N12 predicts that NaBaSeF (P4/nmm) (remark: without LO-TO splitting) has a highest zone-center phonon of 282 cm-1.
r2SCAN gives SrC2N2Se2 (C2/c) (constrained to the CaC2N2Se2 lattice) (remark: without LO-TO splitting) a highest zone-center phonon of 2102 cm-1.
PET-OMAD-S (machine-learned potential) predicts that diindium pentatelluride (In2Te5) (I4/m) (under biaxial strain of -3% in the (001) plane) (remark: without LO-TO splitting) has a highest zone-center phonon of 191 cm-1.
MACE-MPA-0 (machine-learned potential) predicts that BaIn2 (Imma) (under biaxial strain of +1.5% in the (001) plane) (remark: without LO-TO splitting) has a highest zone-center phonon of 126 cm-1.
PET-OMAD-S (machine-learned potential) gives TaTi2W2Mo (Amm2) (remark: without LO-TO splitting) a highest zone-center phonon of 265 cm-1.
PBEsol predicts that KMgRhCl6 (P312) (on the lattice of RbMgRhCl6) (remark: without LO-TO splitting) has a highest zone-center phonon of 336 cm-1.
HSEsol gives Hf2Zr2P (P-3m1) (remark: without LO-TO splitting) a highest zone-center phonon of 394 cm-1.
PBEsol gives NbIrPb (F-43m) (remark: without LO-TO splitting) a highest zone-center phonon of 182 cm-1.
PBEsol predicts that YScIn2N4 (Cmmm) (remark: without LO-TO splitting) has a highest zone-center phonon of 583 cm-1.
r2SCAN predicts that CsRbS2 (Pmc21) (remark: without LO-TO splitting) has a highest zone-center phonon of 456 cm-1.
PBEsol gives Cu2SnSb (R-3m) (constrained to the Au2SnSb lattice) (remark: without LO-TO splitting) a highest zone-center phonon of 107 cm-1.
PBEsol gives In3P2As (I-4m2) (remark: without LO-TO splitting) a highest zone-center phonon of 315 cm-1.
PET-OMat-S (machine-learned potential) predicts that MgPt4PdSb (P4/mmm) (remark: without LO-TO splitting) has a highest zone-center phonon of 254 cm-1.
r2SCAN gives Y2Sc2Se3S (Pm) (under biaxial strain of -3% in the (001) plane) (remark: without LO-TO splitting) a highest zone-center phonon of 333 cm-1.
HSE06 gives Cd3Zn2STe4 (Cm) (under biaxial strain of -3.6% in the (010) plane) (remark: without LO-TO splitting) a highest zone-center phonon of 303 cm-1.
r²SCAN+D3(BJ) predicts that Al2B (P-3m1) (remark: without LO-TO splitting) has a highest zone-center phonon of 624 cm-1.
optPBE-vdW predicts that potassium auride (KAu) (Fm-3m) (remark: without LO-TO splitting) has a highest zone-center phonon of 97 cm-1.
PBEsol gives CuPt-ordered In0.5Al0.5P (R3m) (remark: without LO-TO splitting) a highest zone-center phonon of 417 cm-1.
PBEsol gives Si3Ge2Sn (I-4m2) (remark: without LO-TO splitting) a highest zone-center phonon of 450 cm-1.
r2SCAN gives YScN2 (Pmmn) (+0.75% biaxial strain in the (001) plane) (remark: without LO-TO splitting) a highest zone-center phonon of 585 cm-1.
PBEsol predicts that RbAg2H2F (I4/mmm) (remark: without LO-TO splitting) has a highest zone-center phonon of 1467 cm-1.
BEEF-vdW predicts that ScBrI2 (C2/m) (remark: without LO-TO splitting) has a highest zone-center phonon of 242 cm-1.
MEAM (force field) gives FeCoNi2 (P4/mmm) (under biaxial strain of +1% in the (001) plane) (remark: without LO-TO splitting) a highest zone-center phonon of 292 cm-1.
r²SCAN+D3(BJ) gives ordered MgBr0.5I1.5 (Pm) (remark: without LO-TO splitting) a highest zone-center phonon of 273 cm-1.
r2SCAN gives Cu4Ni2Sn3Sb3 (R32) (under biaxial strain of +3% in the (11-20) plane) (remark: without LO-TO splitting) a highest zone-center phonon of 209 cm-1.
PBEsol gives Ba2SrS3 (P-3m1) (remark: without LO-TO splitting) a highest zone-center phonon of 246 cm-1.
r2SCAN predicts that ordered Mo0.25W0.75 (Immm) (remark: without LO-TO splitting) has a highest zone-center phonon of 257 cm-1.
PBEsol predicts that BeAu2SnS4 (I-4) (remark: without LO-TO splitting) has a highest zone-center phonon of 514 cm-1.
EAM (force field) gives Ni2CuMg3 (P-3m1) (remark: without LO-TO splitting) a highest zone-center phonon of 301 cm-1.
HSE06+D3(BJ) predicts that AsNS2F6 (C2/m) (remark: without LO-TO splitting) has a highest zone-center phonon of 1574 cm-1.
PBEsol gives Sr4BaS5 (I4/mmm) (remark: without LO-TO splitting) a highest zone-center phonon of 262 cm-1.
rVV10 predicts that YIn2SbTe6 (Pm) (on the lattice of BiIn2SbTe6) (remark: without LO-TO splitting) has a highest zone-center phonon of 165 cm-1.